Relaxed structures from a DFT study of Ti on Si's site at the C core of the Lomer edge dislocation in SiC (F-43m)

They can include metastable forms and reference structures, such as a clean host or a free molecule. Learned potentials proposed many of the starting structures, and made any amorphous part.

The defect in the dipole's cell (C280Si279Ti), relaxed in r2SCAN:
560
Lattice="15.3561 -15.482 -1.5404 15.3562 15.482 1.5401 0 0 12.3218" pbc="T T T"
Si 15.312 -13.826 0
C 13.914 -12.659 0
C 16.968 -12.731 0
Si 15.747 -9.397 0
Si 18.827 -9.442 0
Si 12.738 -9.321 0
Si 9.73 -9.209 0
C 20.431 -8.352 0
C 14.276 -8.264 0
C 17.313 -8.302 0
C 8.189 -8.196 0
C 11.271 -8.208 0
Si 6.65 -5.163 0
Si 9.726 -5.161 0
Si 12.734 -5.069 0
Si 15.731 -4.985 0
Si 18.821 -4.945 0
Si 21.966 -4.878 0
Si 25.121 -4.88 0
C 8.188 -4.176 0
C 5.179 -4.061 0
C 11.196 -4.056 0
C 14.163 -3.903 0
C 17.215 -3.857 0
C 20.34 -3.787 0
C 26.747 -3.793 0
C 23.543 -3.693 0
Si 7.037 -1.04 0
Si 9.336 -1.037 0
Si 4.178 -0.683 0.001
Si 12.197 -0.675 0
Si 1.125 -0.588 0.001
Si 15.25 -0.58 0
Si 18.355 -0.512 0
Si 28.73 -0.521 0.001
Si 21.551 -0.362 0
Si 25.534 -0.368 0.001
C 15.066 -14.914 1.538
Si 14.071 -11.571 1.538
Si 17.123 -11.636 1.537
C 18.759 -10.561 1.54
C 15.664 -10.492 1.526
C 12.678 -10.378 1.54
Si 8.188 -7.184 1.54
Si 11.273 -7.187 1.54
Si 14.285 -7.193 1.538
Si 17.325 -7.189 1.539
Si 20.434 -7.201 1.54
Si 23.543 -7.207 1.54
C 6.641 -6.177 1.54
C 9.735 -6.176 1.54
C 12.776 -6.115 1.539
C 15.787 -6.079 1.54
C 18.868 -6.071 1.539
C 21.988 -6.034 1.54
Si 8.188 -3.174 1.54
Si 5.252 -3.02 1.54
Si 11.123 -3.013 1.54
Si 14.04 -2.818 1.54
Si 17.096 -2.754 1.539
Si 20.259 -2.661 1.538
Si 26.83 -2.669 1.54
Si 23.544 -2.537 1.54
C 6.771 -2.049 1.54
C 9.602 -2.046 1.54
C 3.931 -1.764 1.54
C 12.445 -1.756 1.54
C 15.464 -1.667 1.54
C 18.56 -1.608 1.54
C 28.527 -1.617 1.54
C 21.773 -1.477 1.539
C 25.313 -1.484 1.54
Si 6.233 1.434 1.54
Si 10.141 1.436 1.541
Si 3.047 1.592 1.54
Si 13.327 1.599 1.541
Si 16.417 1.663 1.54
Si 19.438 1.759 1.54
Si 27.645 1.752 1.54
Si 22.254 2.087 1.54
Si 24.831 2.083 1.54
C 8.187 2.409 1.54
C 4.778 2.654 1.54
C 11.595 2.656 1.54
C 14.762 2.758 1.541
C 17.815 2.831 1.54
C 20.7 3.049 1.54
C 26.386 3.045 1.54
C 23.544 3.322 1.54
Si 6.621 5.946 1.54
Si 9.752 5.945 1.54
Si 12.903 6.039 1.54
Si 15.984 6.085 1.54
Si 18.994 6.163 1.54
Si 22.003 6.275 1.54
C 8.187 7.111 1.54
C 11.299 7.129 1.54
C 14.417 7.177 1.54
C 17.455 7.217 1.54
C 20.461 7.274 1.54
Si 18.997 10.408 1.54
Si 12.91 10.532 1.54
Si 16 10.491 1.54
C 14.516 11.619 1.54
C 17.567 11.573 1.54
Si 15.309 -13.829 3.077
C 13.9 -12.674 3.07
C 16.974 -12.741 3.07
Si 15.742 -9.4 3.061
Si 18.826 -9.44 3.08
Si 12.736 -9.322 3.081
Si 9.729 -9.208 3.081
C 20.431 -8.351 3.081
C 14.274 -8.263 3.077
C 17.312 -8.302 3.081
C 8.188 -8.195 3.081
C 11.271 -8.208 3.081
Si 6.65 -5.162 3.081
Si 9.726 -5.161 3.08
Si 12.733 -5.066 3.077
Si 15.733 -4.983 3.078
Si 18.828 -4.936 3.074
Si 21.969 -4.876 3.079
Si 25.122 -4.88 3.08
C 8.188 -4.176 3.081
C 5.179 -4.061 3.081
C 11.195 -4.055 3.079
C 14.164 -3.902 3.079
C 17.217 -3.855 3.078
C 20.345 -3.782 3.077
C 26.748 -3.792 3.081
C 23.545 -3.692 3.08
Si 7.037 -1.04 3.081
Si 9.337 -1.038 3.081
Si 4.178 -0.683 3.079
Si 12.198 -0.676 3.081
Si 1.125 -0.589 3.08
Si 15.25 -0.581 3.081
Si 18.355 -0.513 3.08
Si 28.73 -0.521 3.079
Si 21.55 -0.363 3.08
Si 25.534 -0.368 3.079
C 5.896 0.376 3.081
C 10.478 0.378 3.081
C 2.8 0.507 3.078
C 13.576 0.516 3.081
C 16.664 0.578 3.081
C 19.761 0.674 3.08
C 27.319 0.663 3.078
C 22.723 1.069 3.08
C 24.36 1.066 3.08
Si 8.187 3.577 3.081
Si 4.906 3.761 3.08
Si 11.467 3.761 3.081
Si 14.608 3.851 3.081
Si 17.657 3.918 3.081
Si 20.609 4.101 3.081
Si 26.478 4.097 3.081
Si 23.544 4.287 3.081
C 6.595 4.783 3.081
C 9.778 4.783 3.081
C 12.971 4.921 3.081
C 16.067 4.993 3.081
C 19.054 5.108 3.081
C 22.014 5.27 3.081
C 25.075 5.268 3.081
Si 11.296 8.278 3.081
Si 14.406 8.288 3.081
Si 17.444 8.285 3.081
Si 20.459 8.295 3.08
C 9.743 9.446 3.081
C 12.864 9.406 3.081
C 15.943 9.398 3.081
C 18.954 9.363 3.081
Si 14.635 12.72 3.08
Si 17.691 12.656 3.081
C 16.267 13.806 3.08
C 15.634 -10.562 4.524
C 15.065 -14.911 4.62
Si 14.054 -11.588 4.605
Si 17.123 -11.65 4.608
C 18.756 -10.558 4.622
C 12.671 -10.382 4.618
Si 8.188 -7.183 4.621
Si 11.274 -7.187 4.621
Si 14.288 -7.185 4.611
Si 17.346 -7.167 4.612
Si 20.442 -7.197 4.619
Si 23.547 -7.207 4.621
C 6.641 -6.177 4.621
C 9.735 -6.176 4.621
C 12.775 -6.11 4.615
C 15.792 -6.075 4.618
C 18.883 -6.052 4.609
C 21.994 -6.032 4.62
Si 8.188 -3.174 4.621
Si 5.251 -3.018 4.621
Si 11.124 -3.015 4.621
Si 14.041 -2.819 4.621
Si 17.097 -2.756 4.62
Si 20.259 -2.662 4.62
Si 26.831 -2.668 4.621
Si 23.545 -2.536 4.62
C 6.771 -2.049 4.621
C 9.603 -2.047 4.621
C 3.93 -1.761 4.621
C 12.445 -1.757 4.621
C 15.465 -1.668 4.621
C 18.56 -1.609 4.62
C 28.528 -1.615 4.62
C 21.773 -1.477 4.62
C 25.315 -1.482 4.62
Si 6.234 1.435 4.621
Si 10.141 1.436 4.621
Si 3.051 1.588 4.616
Si 13.328 1.598 4.621
Si 16.417 1.663 4.621
Si 27.639 1.746 4.615
Si 19.438 1.759 4.621
Si 22.252 2.086 4.62
Si 24.829 2.083 4.62
C 8.187 2.409 4.621
C 4.779 2.655 4.621
C 11.595 2.656 4.621
C 14.762 2.758 4.621
C 17.815 2.83 4.621
C 20.7 3.049 4.621
C 26.382 3.043 4.62
C 23.542 3.321 4.62
Si 6.622 5.946 4.621
Si 9.753 5.945 4.621
Si 12.903 6.039 4.621
Si 15.984 6.085 4.621
Si 18.994 6.163 4.621
Si 22.003 6.275 4.621
C 8.187 7.111 4.621
C 11.299 7.129 4.621
C 14.417 7.177 4.621
C 17.455 7.217 4.621
C 20.461 7.274 4.621
Si 18.997 10.408 4.621
Si 12.911 10.532 4.621
Si 16 10.491 4.621
C 14.516 11.619 4.621
C 17.567 11.573 4.621
Si 15.308 -13.826 6.161
C 13.907 -12.662 6.161
C 16.965 -12.729 6.161
Ti 15.796 -9.416 6.161
Si 18.853 -9.429 6.161
Si 12.729 -9.33 6.161
Si 9.725 -9.21 6.161
C 20.457 -8.349 6.161
C 8.186 -8.195 6.161
C 11.265 -8.21 6.161
C 14.223 -8.221 6.161
C 17.425 -8.211 6.161
Si 6.65 -5.162 6.161
Si 9.727 -5.161 6.161
Si 12.735 -5.07 6.161
Si 15.734 -4.985 6.161
Si 18.828 -4.939 6.161
Si 21.97 -4.876 6.161
Si 25.123 -4.88 6.161
C 8.188 -4.176 6.161
C 5.179 -4.06 6.161
C 11.197 -4.057 6.161
C 14.165 -3.904 6.161
C 17.217 -3.857 6.161
C 20.345 -3.784 6.161
C 26.749 -3.792 6.161
C 23.546 -3.691 6.161
Si 7.037 -1.04 6.161
Si 9.337 -1.038 6.161
Si 4.177 -0.68 6.161
Si 12.198 -0.676 6.161
Si 1.125 -0.586 6.161
Si 15.25 -0.581 6.161
Si 18.355 -0.514 6.161
Si 28.73 -0.519 6.161
Si 21.55 -0.363 6.161
Si 25.535 -0.367 6.161
C 5.896 0.376 6.161
C 10.478 0.378 6.161
C 2.799 0.511 6.161
C 13.576 0.516 6.161
C 16.664 0.577 6.161
C 19.761 0.674 6.161
C 27.321 0.666 6.16
C 22.723 1.069 6.161
C 24.359 1.066 6.161
Si 8.188 3.577 6.161
Si 4.906 3.761 6.161
Si 11.468 3.761 6.161
Si 14.608 3.85 6.161
Si 17.657 3.918 6.161
Si 20.608 4.1 6.161
Si 26.472 4.095 6.16
Si 23.541 4.286 6.161
C 6.597 4.784 6.161
C 9.779 4.783 6.161
C 12.971 4.921 6.161
C 16.067 4.993 6.161
C 19.053 5.108 6.161
C 22.012 5.269 6.161
C 25.071 5.267 6.161
Si 11.298 8.278 6.161
Si 14.407 8.288 6.161
Si 17.444 8.285 6.161
Si 20.459 8.295 6.161
C 9.745 9.447 6.161
C 12.865 9.406 6.161
C 15.944 9.399 6.161
C 18.954 9.363 6.161
Si 14.635 12.721 6.161
Si 17.691 12.658 6.161
C 16.267 13.808 6.161
C 15.065 -14.911 7.702
Si 14.054 -11.588 7.717
Si 17.123 -11.65 7.714
C 18.756 -10.558 7.7
C 12.671 -10.382 7.704
Si 8.188 -7.183 7.701
Si 11.274 -7.187 7.701
Si 14.288 -7.185 7.712
Si 17.346 -7.167 7.71
Si 20.442 -7.197 7.703
Si 23.547 -7.207 7.701
C 6.641 -6.177 7.702
C 9.735 -6.176 7.701
C 12.775 -6.11 7.707
C 15.792 -6.075 7.704
C 18.883 -6.052 7.713
C 21.994 -6.032 7.702
Si 8.188 -3.174 7.701
Si 5.251 -3.018 7.701
Si 11.124 -3.015 7.702
Si 14.041 -2.819 7.702
Si 17.097 -2.756 7.702
Si 20.259 -2.662 7.702
Si 26.831 -2.668 7.701
Si 23.545 -2.536 7.701
C 6.771 -2.049 7.701
C 9.603 -2.047 7.701
C 3.93 -1.761 7.701
C 12.445 -1.757 7.701
C 15.465 -1.668 7.701
C 18.56 -1.609 7.702
C 28.528 -1.614 7.701
C 21.773 -1.477 7.702
C 25.315 -1.482 7.701
Si 6.233 1.435 7.701
Si 10.141 1.436 7.701
Si 3.047 1.594 7.701
Si 13.328 1.598 7.701
Si 16.417 1.663 7.701
Si 19.438 1.759 7.701
Si 27.642 1.751 7.701
Si 22.252 2.086 7.701
Si 24.829 2.083 7.701
C 8.187 2.409 7.701
C 4.778 2.655 7.701
C 11.595 2.656 7.701
C 14.762 2.758 7.701
C 17.815 2.83 7.701
C 20.699 3.049 7.701
C 26.383 3.044 7.701
C 23.542 3.321 7.701
Si 6.633 5.947 7.701
Si 9.757 5.946 7.701
Si 12.905 6.039 7.701
Si 15.984 6.085 7.701
Si 18.993 6.163 7.701
Si 22.001 6.274 7.701
C 8.196 7.111 7.701
C 11.302 7.129 7.701
C 14.418 7.177 7.701
C 17.455 7.217 7.701
C 20.46 7.275 7.701
Si 18.997 10.409 7.701
Si 12.911 10.533 7.701
Si 16 10.492 7.701
C 14.517 11.62 7.701
C 17.567 11.574 7.701
C 15.634 -10.562 7.797
Si 15.309 -13.829 9.245
Si 18.826 -9.44 9.242
Si 12.736 -9.322 9.242
Si 9.729 -9.208 9.241
C 20.431 -8.351 9.241
C 14.274 -8.263 9.245
C 17.312 -8.302 9.241
C 8.188 -8.195 9.241
C 11.271 -8.208 9.241
Si 6.65 -5.162 9.242
Si 9.726 -5.161 9.242
Si 12.733 -5.066 9.245
Si 15.733 -4.983 9.244
Si 18.828 -4.936 9.248
Si 21.969 -4.876 9.243
Si 25.122 -4.88 9.242
C 8.188 -4.176 9.242
C 5.179 -4.06 9.242
C 11.195 -4.055 9.243
C 14.164 -3.902 9.243
C 17.217 -3.855 9.244
C 20.345 -3.782 9.245
C 26.748 -3.792 9.242
C 23.545 -3.692 9.242
Si 7.037 -1.04 9.242
Si 9.337 -1.038 9.241
Si 4.177 -0.68 9.241
Si 12.197 -0.676 9.242
Si 1.124 -0.586 9.242
Si 15.25 -0.581 9.242
Si 18.355 -0.513 9.242
Si 28.73 -0.519 9.242
Si 21.55 -0.363 9.242
Si 25.535 -0.367 9.242
C 5.896 0.376 9.242
C 10.478 0.378 9.242
C 2.798 0.511 9.242
C 13.576 0.516 9.242
C 16.664 0.577 9.242
C 19.761 0.674 9.242
C 27.321 0.666 9.242
C 22.723 1.069 9.242
C 24.359 1.066 9.242
Si 8.188 3.577 9.242
Si 4.906 3.761 9.241
Si 11.468 3.761 9.242
Si 14.608 3.851 9.242
Si 17.657 3.918 9.241
Si 20.608 4.1 9.241
Si 26.472 4.095 9.243
Si 23.541 4.286 9.242
C 6.597 4.784 9.241
C 9.779 4.783 9.242
C 12.971 4.921 9.241
C 16.067 4.993 9.242
C 19.053 5.108 9.241
C 22.012 5.269 9.241
C 25.071 5.268 9.242
Si 11.298 8.278 9.242
Si 14.407 8.288 9.242
Si 17.444 8.285 9.241
Si 20.459 8.295 9.241
C 9.745 9.447 9.242
C 12.865 9.406 9.242
C 15.944 9.399 9.241
C 18.954 9.363 9.242
Si 14.635 12.721 9.242
Si 17.691 12.658 9.242
C 16.267 13.809 9.241
C 13.9 -12.674 9.252
C 16.974 -12.741 9.252
Si 15.742 -9.4 9.261
C 15.065 -14.914 10.784
Si 14.071 -11.571 10.784
Si 17.122 -11.636 10.785
C 18.759 -10.561 10.782
C 15.664 -10.492 10.795
C 12.678 -10.378 10.782
Si 8.188 -7.184 10.782
Si 11.273 -7.187 10.782
Si 14.285 -7.193 10.784
Si 17.325 -7.189 10.782
Si 20.434 -7.201 10.782
Si 23.543 -7.207 10.782
C 6.642 -6.177 10.782
C 9.735 -6.176 10.782
C 12.776 -6.115 10.783
C 15.787 -6.079 10.782
C 18.868 -6.071 10.782
C 21.988 -6.034 10.782
Si 8.188 -3.174 10.782
Si 5.251 -3.018 10.782
Si 11.123 -3.013 10.783
Si 14.04 -2.818 10.782
Si 17.096 -2.754 10.783
Si 20.259 -2.661 10.784
Si 26.831 -2.668 10.782
Si 23.545 -2.536 10.782
C 6.771 -2.049 10.782
C 9.602 -2.046 10.782
C 3.93 -1.761 10.782
C 12.444 -1.756 10.782
C 15.464 -1.667 10.782
C 18.56 -1.608 10.783
C 28.527 -1.615 10.782
C 21.773 -1.477 10.783
C 25.315 -1.482 10.782
Si 6.234 1.435 10.782
Si 10.141 1.436 10.782
Si 3.051 1.588 10.786
Si 13.327 1.599 10.782
Si 16.417 1.663 10.782
Si 27.639 1.747 10.787
Si 19.438 1.759 10.782
Si 22.253 2.086 10.782
Si 24.829 2.083 10.782
C 8.187 2.409 10.782
C 4.779 2.655 10.782
C 11.595 2.656 10.782
C 14.762 2.758 10.782
C 17.815 2.831 10.782
C 20.7 3.049 10.782
C 26.383 3.043 10.783
C 23.542 3.322 10.782
Si 6.622 5.946 10.782
Si 9.753 5.945 10.782
Si 12.903 6.039 10.782
Si 15.984 6.085 10.782
Si 18.994 6.163 10.782
Si 22.003 6.274 10.782
C 8.187 7.111 10.782
C 11.299 7.129 10.782
C 14.417 7.177 10.782
C 17.455 7.217 10.782
C 20.461 7.274 10.782
Si 18.997 10.409 10.782
Si 12.911 10.533 10.782
Si 16 10.492 10.782
C 14.516 11.62 10.782
C 17.567 11.574 10.782
C 5.896 0.376 12.322
C 10.477 0.378 12.322
C 2.8 0.507 12.325
C 13.576 0.517 12.322
C 16.664 0.578 12.322
C 19.761 0.675 12.322
C 27.319 0.663 12.325
C 22.724 1.07 12.322
C 24.36 1.066 12.322
Si 8.187 3.577 12.322
Si 4.906 3.761 12.322
Si 11.467 3.761 12.322
Si 14.608 3.851 12.322
Si 17.657 3.918 12.322
Si 20.609 4.101 12.322
Si 26.478 4.097 12.322
Si 23.544 4.287 12.322
C 6.595 4.783 12.322
C 9.778 4.783 12.322
C 12.971 4.921 12.322
C 16.067 4.993 12.322
C 19.054 5.108 12.322
C 22.014 5.27 12.322
C 25.075 5.268 12.322
Si 11.296 8.278 12.322
Si 14.406 8.288 12.322
Si 17.444 8.285 12.322
Si 20.459 8.295 12.322
C 9.743 9.446 12.322
C 12.864 9.406 12.322
C 15.943 9.398 12.322
C 18.954 9.363 12.322
Si 14.635 12.721 12.322
Si 17.691 12.658 12.322
C 16.267 13.808 12.322
